DFT results

Calculations on trigonal Al4GaInP6 (P3m1) ((0001)-plane biaxial strain: -3%, cell clamped out of plane) with revPBE0 yield a calculated E_gap of 2.14 eV.